ZnMgSe₂ in P4̄m2, no. 115, interstitial nickel atom, atomically ordered alloy by DD-RSH-CAM (remark: a lower state may be missing; this method missed its lab check on levels) => emission linewidth at 300 K for electron capture by the +2 charge state 0.35 eV